1. ordered Bi2S1.5Te1.5 (space group C2/m, #12), at a pressure of 3 GPa: r²SCAN+D3(BJ) volume 28.9 Å³/atom